DFT results

compound & space group & system & functional & remark & result \\
\hline
Ba$_{3}$GeNb$_{32}$O$_{56}$ & P1, No. 1 & - & DFT-r2SCAN & - & magnetization M 0.00 Bohr magnetons per atom \\
CaInS$_{2}$Cl & P3m1, No. 156 & - & DFT-HSE06 & - & atomic volume 28.0 A^3/atom \\
Nd$_{4}$Si$_{2}$O$_{7}$Te$_{2}$S & I4$_{1}$/amd, No. 141 & face: (0 0 1) & DFT-r2SCAN & - & mean surface energy of the equilibrium morphology 0.62 J m⁻²; proportion of the equilibrium particle surface occupied by the dominant facet type 94 %; flatness of the Wulff polyhedron 1.26; equilibrium crystal shape (ECS) elongation 1; Wulff shape sphericity Ψ 0.85; formation energy of a 5 nm nanoparticle -2.872 eV atom⁻¹ \\
ThB2O5 & Pmn21 & - & DFT-HSE06 & - & magnetization M 0.00 Bohr magnetons per atom \\
titanium tantalum oxide Ti$_{22}$Ta$_{2}$O$_{49}$ & Pmm2, No. 25 & - & r²SCAN+U & - & atomic volume 11.4 A^3/atom \\
K2VMo7S16 & P1 & - & DFT-r2SCAN & - & bulk modulus B$_{0}$ 35 GPa \\
gallium aluminum nitride Ga$_{2}$AlN$_{3}$ & Imm2, No. 44 & (010) face & DFT-r2SCAN & - & surface energy per unit area 2.04 J m⁻² \\
potassium vanadium selenide KV$_{5}$Se$_{8}$ & C2/m, No. 12 & - & DFT-r2SCAN & the magnetic order is undecided & largest atomic magnetic moment 1.84 Bohr magnetons; magnetization 0.08 T; absolute DOS spin polarization at E$_{F}$ 89 %; FM stabilisation energy against the most favourable competing order -8 meV per magnetic atom \\
ZnAl(PO$_{4}$)F$_{2}$ & Pna2$_{1}$, No. 33 & - & DFT-HSE06 & - & formation enthalpy -2.65 eV atom⁻¹ \\
Sr$_{16}$Bi$_{8}$Sc$_{6}$InRhO$_{48}$ & P$\bar{1}$, No. 2 & - & r²SCANh & - & computed band gap with SOC 1.98 eV; density 6.58 g cm⁻³; E$_{hull}$ (compound itself excluded from the hull) 4 meV/atom \\
rubidium calcium hafnium oxide Rb$_{2}$CaHfO$_{4}$ & Pbcm, No. 57 & (001) face & r²SCAN+rVV10 & - & E$_{vac}$ − E$_{VBM}$ (semilocal DFT) 1.46 eV; semilocal electron affinity χ = E$_{vac}$ − E$_{C}$ -3.01 eV \\
barium scandium oxide Ba$_{3}$Sc$_{4}$O$_{9}$ & R$\bar{3}$m, No. 166 & - & DFT-HSE06 & - & computed E$_{g}$ (direct) 5.27 eV \\